{"compound": "ZrTiPtSe6", "space_group": "P3m1, trigonal", "method": "BEEF-vdW", "formation energy per atom [eV per atom]": -0.91}
{"compound": "RbMg4As3", "space_group": "P4/mmm, tetragonal", "method": "PET-OMat-S (machine-learned potential)", "wavenumber of the lowest-lying optical phonon at the Brillouin zone centre (negative if imaginary) [cm^-1]": 35.73, "isotropic average of the lattice thermal conductivity tensor at 300 K [W/(m K)]": 1.794, "phonon thermal conductivity perpendicular to the c-axis at 300 K [W/(m K)]": 2.479, "c-axis lattice thermal conductivity at 300 K [W/(m K)]": 0.423, "lattice thermal conductivity (κxx + κyy + κzz)/3 at 300 K with one isotope per element [W/(m K)]": 1.840}
{"compound": "RhCu2Ag2", "space_group": "C2/m, monoclinic", "method": "hybrid DFT (HSE06)", "calculated band gap [eV]": 0.00}
{"compound": "GaSiTe3", "space_group": "C2/m, monoclinic", "method": "DFT-LDA", "calculated direct gap Eg,dir [eV]": 0.224}
{"compound": "MgLaSn", "space_group": "I4/mmm, tetragonal", "method": "hybrid DFT (HSE06)", "remark": "without LO-TO splitting", "top zone-centre optical mode [cm^-1]": 218}
{"compound": "Mg4SSe2Te", "space_group": "R3m, rhombohedral", "method": "AM05", "calculated direct gap Eg,dir [eV]": 1.477}
{"compound": "MgYPd4", "space_group": "F-43m", "method": "hybrid DFT (HSE06)", "calculated band gap [eV]": 0.00}
{"compound": "niobium monosulfide (NbS)", "space_group": "I41md, tetragonal", "method": "hybrid DFT (HSE06)", "calculated band gap [eV]": 0.00}